Calculated properties

| compound | case | method | remark | result |
|---|---|---|---|---|
| rutile TiO2 with 1 Al for Ti and 1 Ta for Ti in 8 formula units | lowest arrangement found, (101) film clamped to the lattice of MoO2, space group P1, the ideal rutile cell's axes | r2SCAN+rVV10 | this method missed its lab check; for one orientation of the dopants; the cell is polar, so this may be a frozen ferroelectric's response; r2SCAN+rVV10 missed a lab check of how strain shifts anatase's soft mode; undoped rutile TiO2 comes out much too soft | frequency of the a-polarised soft phonon 33 cm⁻¹; soft phonon frequency for polarization along b 33 cm⁻¹; soft-mode wavenumber along c 113 cm⁻¹; ratio of the soft-mode dielectric strength to the ionic permittivity along a 0.55; soft-mode fraction of the ionic dielectric tensor component ε_ion,bb 0.41; proportion of the ionic dielectric response along c arising from the soft phonon 0.12 |
| ZrO2:Al (monoclinic P21/c, Al = 12.5% of cations, compensating V_O = 3.12% of O sites, adjacent cation planes ⊥ polar-phase b filled sequentially with Al) | Zr28Al4O62 cell at its equilibrium lattice parameters | r2SCAN+rVV10 | not checked against measurements; the monoclinic phase is strongly distorted | min(a_pc, b_pc, c_pc) 5.116 angstrom; length of the middle pseudocubic axis 5.139 angstrom; longest pseudocubic lattice constant 5.324 angstrom |
| *CH3CH(CH3)O → *CH3C(CH3)O + *H over W(110) | - | RPBE//rev-vdW-DF2 | not checked against measurements | ΔE_rxn (species adsorbed separately) 0.04 eV |
| low-density non-crystalline InGaZnO4 (mass density 5.53 g/cm³) | Ga atom (bonded to 4 O at 1.83 to 1.88 Å), no defects, quench #7 | r2SCAN with semicore states | such values missed their lab check; a learned potential made the glass | ⁷¹Ga quadrupole coupling C_Q (eQV_zz/h) 19.6 MHz |